formula; space group; theory; result
monoclinic Na3HgAs; P21/m, no. 11; r2SCAN+rVV10; distance to the next valence band 0.16 eV
cubic MgNbRuIr; F-43m, no. 216; r2SCAN; "sunlight absorbed by an opaque piece 43 %; daylight through a 10 nm film 17 %; mean interband ε2 from 800 to 2500 nm 32"